When manganese in an interstitial position in zincblende GaAs (space group F-43m) (charge +2, 5 unpaired electrons, no free-carrier scattering) is calculated with HSE06 (partly with r²SCAN force constants) + T-matrix and Boltzmann transport (remark: the same calculation in r2SCAN missed its lab check on dopants that give free carriers; the defect's scattering is probably a little low; leaves out scattering by the defect's spin or reorientation), the defect density threshold for 10% suppression of κ_ph at T = 300 K is 1.9e+19 per cm³ and the defect density threshold for 50% suppression of κ_ph at T = 300 K is 2.9e+20 per cm³.

When a substitutional barium impurity in cubic diamond (C) (charge -2, no free-carrier scattering) is calculated with r²SCAN + T-matrix and Boltzmann transport (remark: this method missed its lab check on dopants that give free carriers), the defect density threshold for 10% suppression of κ_ph at T = 300 K is 1.1e+18 per cm³ and the defect density threshold for 50% suppression of κ_ph at T = 300 K is 1.4e+19 per cm³.

When a cobalt-on-indium substitution in cubic InAs (space group F-43m) (charge -1, 3 unpaired electrons, no free-carrier scattering) is calculated with PBEsol (partly with r²SCAN force constants) + T-matrix and Boltzmann transport (remark: the same calculation in r2SCAN missed its lab check on dopants that give free carriers; the defect's scattering is probably a little low; leaves out scattering by the defect's spin or reorientation; the host's gap nearly or wholly closes in this functional), the defect density threshold for 10% suppression of κ_ph at T = 300 K is 2.7e+19 per cm³ and the defect density threshold for 50% suppression of κ_ph at T = 300 K is 4.8e+20 per cm³.

We ran HSE06 (partly with r²SCAN force constants) + T-matrix and Boltzmann transport on Ir on Al's site in wurtzite AlN (space group P63mc) (charge -1, 3 unpaired electrons, no free-carrier scattering, averaged over directions) (remark: the same calculation in r2SCAN missed its lab check on dopants that give free carriers; the defect's scattering is probably a little low; leaves out scattering by the defect's spin or reorientation) and found that its defect density threshold for 10% suppression of κ_ph at T = 300 K is 1.9e+18 per cm³ and its defect density threshold for 50% suppression of κ_ph at T = 300 K is 4.3e+19 per cm³.

We ran HSE06 (partly with r²SCAN force constants) + T-matrix and Boltzmann transport on a cerium-on-zinc substitution in wurtzite ZnO (charge +2, no free-carrier scattering, averaged over directions) (remark: the same calculation in r2SCAN missed its lab check on dopants that give free carriers; the defect's scattering is probably a little low) and found that its defect density threshold for 10% suppression of κ_ph at T = 300 K is 4e+18 per cm³ and its defect density threshold for 50% suppression of κ_ph at T = 300 K is 7.5e+19 per cm³.

We ran PBEsol (partly with r²SCAN force constants) + T-matrix and Boltzmann transport on magnesium in an interstitial position in rutile GeO2 (space group P42/mnm) (charge +2, no free-carrier scattering, averaged over directions) (remark: the same calculation in r2SCAN missed its lab check on dopants that give free carriers; the defect's scattering is probably a little low) and found that its defect density threshold for 10% suppression of κ_ph at T = 300 K is 1.6e+19 per cm³ and its defect density threshold for 50% suppression of κ_ph at T = 300 K is 2.4e+20 per cm³.

We ran PBEsol (partly with r²SCAN force constants) + T-matrix and Boltzmann transport on interstitial Fe in alpha-Al2O3 (space group R-3c) (charge +1, 3 unpaired electrons, no free-carrier scattering, averaged over directions) (remark: the same calculation in r2SCAN missed its lab check on dopants that give free carriers; the defect's scattering is probably a little low; leaves out scattering by the defect's spin or reorientation; sensitive to a small gap between the defect's levels) and found that its defect density threshold for 10% suppression of κ_ph at T = 300 K is 2.2e+19 per cm³ and its defect density threshold for 50% suppression of κ_ph at T = 300 K is 3.5e+20 per cm³.

We ran HSE06 (partly with r²SCAN force constants) + T-matrix and Boltzmann transport on a copper-on-boron substitution in zincblende BN (charge -1, 1 unpaired electron, no free-carrier scattering) (remark: the same calculation in r2SCAN missed its lab check on dopants that give free carriers; the defect's scattering is probably a little low; leaves out scattering by the defect's spin or reorientation; rough, as its electronic state depends on the k-points; the force constants are rough) and found that its defect density threshold for 10% suppression of κ_ph at T = 300 K is 1.8e+18 per cm³ and its defect density threshold for 50% suppression of κ_ph at T = 300 K is 2.9e+19 per cm³.